{"compound": "Sr8SnPbO12 (strontium tin lead oxide)", "space_group": "No. 148", "system": "+2% [11-20] uniaxial strain", "method": "HSE", "calculated Eg^dir [eV]": 3.870, "median optical transition energy [eV]": 9.877}